cubic Co₃V [Pm-3m, No. 221], Bi replacing vanadium (Bi_V), 1 in 8 by optB88-vdW -> density of states within about 0.4 eV of the Fermi energy 1.084 states/eV per atom
cubic AlCoIrMn [F-43m, No. 216], (110) surface plane, 8.3 Å film by DFT (PBEsol) -> average nearest-neighbor distance 2.461 Å, slab thickness between the outermost nuclei 6.402 Å, shortest interatomic distance 2.376 Å
cubic Rh₂CoS₄ [Fd-3m, No. 227] by HSE06 hybrid DFT -> theoretical electronic band gap 0.00 eV
tetragonal AlTa₅Si₂ [I4/mcm, No. 140], Ge replacing Si (Ge_Si), 25% Ge by vdW-DF3-opt1 -> density of states within about 0.4 eV of the Fermi energy 0.303 states/eV per atom
trigonal Mo₃WS₄Se₂Te₂ [P3m1, No. 156], neutral Se vacancy (V_Se) (site 2 of 2), 36-atom cell, from the pure elements by rev-vdW-DF2 -> formation energy E_f 2.90 eV
TiNbMoCo [Imm2], (010) surface, 8.5 Å film by SCAN+rVV10 -> density of states within about 0.2 eV of the Fermi energy 1.066 states/eV per atom
orthorhombic ordered MoSi₁.₅Ge₀.₅ [Amm2, No. 38] by MACE-MPA-0 (machine-learned potential) -> average volume per atom 14.0 A^3/atom
rhombohedral AlZn₃ScO₆ [R3m, No. 160], neutral O vacancy (V_O) (site 6 of 6), 33-atom cell by optB88-vdW -> theoretical widest DOS gap near the Fermi level EF 1.123 eV, theoretical gap between the highest occupied and lowest unoccupied levels 1.123 eV
rhombohedral Cu₃Pt₃Co₂ [R3m, No. 160] by GAM (remark: doubtful: it includes the strain energy of another functional's geometry) -> heat of formation 0.13 eV per atom
orthorhombic Ti₂ScN₃ [Immm, No. 71], (010) surface plane, 8.6 Å film by r2SCAN meta-GGA -> density of states within about 0.2 eV of the Fermi energy 0.333 states/eV per atom
monoclinic BiSAt [P2₁/m, No. 11], Te replacing At (Te_At), 1 in 8 by r²SCAN+D3(BJ) -> unit-cell parameter a 7.009 Å, b-axis lattice constant 4.176 Å, cell parameter along the c axis 7.329 Å, average distance from the impurity site to the 3 nearest atoms 3.127 Å, change in average atomic volume -2.497 %
hexagonal Zn₂CuPdBa₄ [P-6m2, No. 187], In replacing Pd (In_Pd), 1 in 4 by r2SCAN meta-GGA -> unit-cell parameter a 4.582 Å, cell parameter along the c axis 17.16 Å, average distance from the impurity site to the 3 nearest atoms 2.743 Å, change in average atomic volume 1.875 %